{"compound": "monoclinic Sr7Pb2Be6Ti8O31", "space_group": "No. 3", "method": "r2SCAN", "formation energy per atom [eV/atom]": -3.1}
{"compound": "HgIn2SnP4", "space_group": "I-42m", "method": "HSE06", "cell volume per atom [Å^3/atom]": 26}
{"compound": "cubic YAlF6", "space_group": "No. 225", "method": "PBE0", "theoretical minimum direct band gap [eV]": 10.34, "density [g/cm3]": 3.04, "energy relative to the most stable decomposition products [meV atom⁻¹]": -5}
{"compound": "rhombohedral Sb", "experiment": "Sb (amorphous, IV explosive): formation enthalpy 2.54 kcal/mol (298 K)", "method": "rev-vdW-DF2", "formation energy per atom [eV/atom]": 0.0}
{"compound": "wurtzite SiC", "system": "carriers: electrons, per-atom: 0.05", "experiment": "SiC (phase not stated): superconducting temperature 1.4 K (B-doped)", "method": "r2SCAN", "r2SCAN-calculated critical temperature for superconductivity at an electron doping level of 0.05 per atom [K]": 0.7, "Tc (anisotropic, r2SCAN, 0.05 e⁻/atom doping) [K]": 0.9, "electron-phonon coupling strength calculated with r2SCAN for 0.05 added electrons per atom": 0.34, "logarithmic average phonon frequency ω_log at a doping of 0.05 electrons per atom in r2SCAN [meV]": 49.8}
{"compound": "cubic Rb4Pb3Ge", "space_group": "No. 218", "system": "temperature: 300", "method": "Boltzmann equation in PET-MAD, on a structure that the potential relaxed and DFT didn't", "off-diagonal fraction κOD/κL at 300 K (phonon Boltzmann transport, MLFF) [%]": 37.13, "relative contribution of four-phonon processes to the scattering of heat-carrying modes at 300 K, from the Boltzmann transport equation with a machine-learned potential [%]": 9.7, "Λ at κ_cum/κL = 0.5 (MLP-based phonon BTE, 300 K) [nm]": 26.9, "aa component of the lattice thermal conductivity tensor at 300 K (phonon Boltzmann equation, ML interatomic potential) [W m⁻¹ K⁻¹]": 0.21, "lattice thermal conductivity along the b axis at 300 K from the Boltzmann transport equation with a machine-learning potential [W m⁻¹ K⁻¹]": 0.21, "c-axis lattice thermal conductivity at 300 K from the Boltzmann transport equation with a machine-learned potential [W m⁻¹ K⁻¹]": 0.21}
{"compound": "monoclinic Sb2OSe2(100) slab", "space_group": "No. 12", "method": "r2SCAN+rVV10", "E_vac − E_VBM [eV]": 5.3}
{"compound": "Cs7NbBi2Sb2", "space_group": "Pmn21", "method": "r2SCAN+rVV10", "K0 [GPa]": 12}